Computed values

formula  method  remark  equilibrium interface separation d_eq [Å]
lead (111) in contact with calcium fluoride (110) (fluorite type)  r²SCAN+rVV10  -  3.00
thallium (0001) in contact with yttrium fluoride (010) (β-YF3 type)  r²SCAN+rVV10  -  2.81
gold (111) in contact with bismuth oxychloride (001) (matlockite type)  r²SCAN+rVV10  -  2.99
iridium (111) in contact with Sr-ended SrVO₃ (001) (cubic perovskite type)  r²SCAN+rVV10  -  3.10
lead (111) in contact with sodium fluoride (001) (rock salt type)  r²SCAN+rVV10  -  3.19
calcium (111) in contact with potassium bromide (001) (rock salt type)  r²SCAN+rVV10  -  3.39
antimony (0001) in contact with thorium dioxide (110) (fluorite type)  r²SCAN+rVV10  -  3.14
Ga(010) on Mg-ended KMgF3(001) (cubic perovskite structure)  r²SCAN+rVV10  -  3.15
lead (111) in contact with zirconium nitride (001) (rock salt type)  r²SCAN+rVV10  the work of adhesion missed its lab check  3.04